First-principles data

At the GGA-PBEsol level, Ga2Ta3(100) in P4/mbm, No. 127 (10.2 Å film) shows a work function of 4.47 eV.

According to EAM (force field), the (001) surface of MoPt in Pmma (4.9 Å film) has a surface energy of 1.99 J/m2.

According to HSE, a neutral S vacancy (V(S)) (site 2 of 3) in HfZrS3Se in P3m1, No. 156 (24-atom cell) (remark: doubtful: the moment doesn't fit the electron count, so bands are partly filled on this k-mesh) has a calculated widest gap near the Fermi level of 0.293 eV, a calculated gap between filled and empty levels of 0.000 eV, a net spin moment of the cell of 1.5 μB and a largest spin moment on one atom of 0.178 μB.

According to GGA-PBEsol, Fe2Ni(110) in Cmme, No. 67 (4.6 Å film) (remark: doubtful: the cells may differ in a second way, such as a distortion that only some of them made, so their differences needn't come from the stated change) has a surface energy of 2.76 J/m2.

According to PET-OMat-S+D3(BJ) (machine-learned potential), Si incorporated on the P sublattice (Si(P)) (next to 1 Ga and 3 In) in InGaPSb in P3m1, No. 156 (1 in 8) has a substitution energy of 1.14 eV.

At the MACE-MPA-0 (machine-learned potential) level, the (11-20) surface of Cd5S3Se2 in R3m (4.3 Å film) shows a surface energy of 0.22 J/m2.

According to SevenNet-0 (machine-learned potential), Sn incorporated on the Ga sublattice (Sn(Ga)) (site 1 of 2) in Ga2AlP3 in P3m1, No. 156 (1 in 8) has a substitution energy of 0.80 eV.

At the GGA-PBE level, Sb incorporated on the Se sublattice (Sb(Se)) in a sheet of ordered InSe0.5S0.5 (11.1% Sb) shows a net spin moment of the cell of 0.998 μB and a largest spin moment on one atom of 0.483 μB.

According to PBE+D3(BJ), ordered AgI0.5Br0.5(100) in P4/nmm, No. 129 (6.4 Å film) has an ionization energy of 5.34 eV.

At the GGA-PBEsol level, VMoNi4(100) in C2/m, No. 12 (6.3 Å film) shows a density of states within about 0.2 eV of the Fermi level of 0.927 states/eV per atom.

According to r2SCAN+D3(BJ), a free-standing 2D crystal of MoSTe in R3m, No. 160 (1 layer) (remark: doubtful) has an electron affinity of 3.40 eV.

At the rev-vdW-DF2 level, a free-standing 2D crystal of ScGe2SbSe5 in P3m1, No. 156 (1 layer) shows a mean electron mass of 0.38 m_e.

According to GGA-PBE, the (101) surface of SrFe2As2 (strontium iron arsenide) in I4/mmm, No. 139 (11.3 Å film) (remark: doubtful) has a density of states within about 0.2 eV of the Fermi level of 0.620 states/eV per atom, a spin polarisation near the Fermi level of -13.71 % and a largest spin moment on one atom of 2.072 μB.

According to GGA-PBEsol, Ag4AlGa3Se4Te4 in C2, No. 5 has a mean electron mass of 0.05 m_e.

At the GGA-PBE level, CoNi4Al5(110) in P4/m, No. 83 (9.1 Å film) shows a work function of 4.28 eV.

At the GGA-PBEsol level, a neutral N vacancy (V(N)) (next to 1 Al and 3 B) in AlBN2 in P3m1, No. 156 (36-atom cell) shows a mean outward shift of the defect site's first shell of neighbours of 0.125 Å and a largest shift of a host atom of 0.574 Å.

At the MACE-MPA-0 (machine-learned potential) level, CoCu in P-6m2, No. 187 shows a volume of 11.4 Å³/atom.

According to PET-OMAD-S (machine-learned potential), N substituting for S in stannite Cu2CdSnS4 in I-42m (1 in 16) has a substitution energy of 2.09 eV.

According to PET-OMat-S (machine-learned potential), Mg4SiGe3N8 in P1, No. 1 has an energy of formation of -0.78 eV/atom.

According to PBE+D3(BJ), TiPtSe4 in C2/m, No. 12 has an energy of formation of -0.65 eV/atom.

At the HSE06@PBE level, a free-standing 2D crystal of Si3H in P-3m1, No. 164 (2 layers) shows an electron affinity of 3.46 eV.

At the r²SCAN level, Cd5HgS6(010) in Cm, No. 8 (6.3 Å film) shows a surface energy of 0.48 J/m2.

According to GGA-PBEsol, As incorporated on the Ge sublattice (As(Ge)) in ordered Sn0.5Ge0.5 in P63mc, No. 186 (1 in 18) (remark: doubtful) has a density of states within about 0.4 eV of the Fermi level of 0.148 states/eV per atom.

At the RPBE level, Fe6AlInC2 in Fm-3m shows a density of states within about 0.4 eV of the Fermi level of 0.927 states/eV per atom, a spin polarisation near the Fermi level of -40.68 % and a largest spin moment on one atom of 1.119 μB.